First-principles data

- CrAs4 [C2/c]: r²SCAN (remark: metallic, and in good metals electrons carry most of the heat) bulk/shear modulus ratio 1.17, longitudinal acoustic velocity 4.59 km/s, transverse acoustic velocity 2.90 km/s, mean sound velocity v_m 3.19 km/s, θ_D 349 K, κ_ph,min 0.78 W/mK
- Sc2S [Pnma]: HSE calculated bandgap energy 0.0 eV
- Y3Ni2Au [P4/mmm]: r²SCAN Y 4d PDOS per atom integrated over occupied states 2.2, occupied Y 4d band center relative to the Fermi level -2.20 eV, Ni 3d PDOS per atom integrated over occupied states 8.9, occupied Ni 3d band center relative to the Fermi level -1.79 eV, Au 5d PDOS per atom integrated over occupied states 9.6, occupied Au 5d band center relative to the Fermi level -5.17 eV
- Ca3CuZn2 [Pnma]: r²SCAN worst-axis ρ_0λ 33.3 ×10⁻¹⁶ Ω m²
- AgLaBaSe3 [Pnma]: r²SCAN+rVV10 shortest Ag–Se distance 2.60 Å, shortest La–Se distance 3.05 Å, shortest Ba–Se distance 3.26 Å
- Sn3Mg6La2 [P-62m]: r²SCAN enthalpy of formation -0.5 eV atom⁻¹
- TiRhCu [Pnma]: r²SCAN worst-axis ρ_0λ 18.3 ×10⁻¹⁶ Ω m²
- Pd9Au2Sn [P4/mmm]: r²SCAN enthalpy of formation -0.2 eV atom⁻¹
- Zn5MgBa6 [Cmmm]: r²SCAN interband contribution to ε_2 at 0.5 eV 40, interband contribution to ε_2 at 0.75 eV 30, interband contribution to ε_2 at 1 eV 25, interband contribution to ε_2 at 1.25 eV 16, interband contribution to ε_2 at 1.5 eV 9.8, interband contribution to ε_2 at 2 eV 13
- C8H8CuN14O4 [P21/c]: HSE largest absolute integrated magnetization in any Cu atomic sphere 0.74 Bohr magnetons
- AmFeBaNaO6 [F-43m]: r²SCAN+U enthalpy of formation -2.3 eV atom⁻¹
- Cu4Pd3Ti4 [Immm]: r²SCAN magnetic moment 0.0 μB per atom